Computed values

According to r2SCAN with semicore states, a Ga atom (bonded to 4 O at 1.83 to 1.87 Å) in InGaZnO4 (amorphous, low density, 5.24 g/cm³) (defect-free, quenched sample 4) (remark: such values missed their lab check; a learned potential made the glass) has a C_Q(⁷¹Ga) of 12.3 MHz.